Computed values

formula & space group & method & permittivity at 633 nm (ε1) & permittivity at 633 nm (ε2) \\
\hline
Ru2ZnGe & Fm-3m, no. 225 & DFT (r2SCAN) & 2.2 & 5.3 \\
PtIrS4 & C2/m, no. 12 & r2SCAN+rVV10 & 7.9 & 9.3 \\
Lu3Cu4Si4 & Immm, no. 71 & DFT (r2SCAN) & 8.1 & 21 \\
Ca3Au4In2Ga2 & P-3m1, no. 164 & DFT (r2SCAN) & -2.1 & 18 \\
V6NiPd & Pm-3 & DFT (r2SCAN) & -15 & 40 \\
TiAl2Ge & I4/mmm, no. 139 & DFT (r2SCAN) & 8.8 & 37 \\
Y3Ni7Zn2 & R-3m, no. 166 & DFT (r2SCAN) & -8.5 & 21 \\
Ba2Mg6Si3 & P-62m, no. 189 & DFT (r2SCAN) & 12 & 16 \\
ScFePH & P4/nmm, no. 129 & DFT (r2SCAN) & 1.7 & 18 \\
Sr6Pt2Ag & P-31m, no. 162 & DFT (r2SCAN) & -8.4 & 9.5 \\
Pr2BiO2 & I4/mmm, no. 139 & DFT (r2SCAN) & 1.9 & 0.37 \\
Ba2CuAu6Sn & C2/m, no. 12 & DFT (r2SCAN) & -5.5 & 16 \\
NbCuSi & I4/mmm & DFT (r2SCAN) & 4.2 & 21 \\
Sc3AuZn8 & R3m, no. 160 & DFT (r2SCAN) & -7.7 & 20 \\
MgRh2Zn2 & C2/m, no. 12 & DFT (r2SCAN) & -4.8 & 18 \\
YTa2Fe2 & I4/mmm, no. 139 & DFT (r2SCAN) & 4.4 & 23 \\
Sc6Zn2CO & Fm-3m, no. 225 & DFT (r2SCAN) & 2.4 & 17 \\
Mg5Ga4Al & P4/mmm, no. 123 & DFT (r2SCAN) & -16 & 27 \\
Sr2PtZn4Ge3 & P-4m2 & DFT (r2SCAN) & 7.4 & 21 \\
Mg2CuN & Cmcm, no. 63 & DFT (r2SCAN) & 2.4 & 8.8 \\
Mg5In2Ga & I4/mmm, no. 139 & DFT (r2SCAN) & -34 & 23 \\
Ca2IrSn8 & P4/mmm, no. 123 & DFT (r2SCAN) & -16 & 28 \\
Zr2NbGe6 & C222, no. 21 & DFT (r2SCAN) & 5.9 & 28 \\
NbMn3B2 & P6/mmm, no. 191 & DFT (r2SCAN) & -0.92 & 24 \\